Task: estimate the r²SCAN result for Sr<sub>2</sub>PtAu [P2<sub>1</sub>/m].
Answer: absorption of a small sphere in water (400 to 700 nm) 17 μm²/μm³ and absorption of a small sphere in water (700 to 1350 nm) 12 μm²/μm³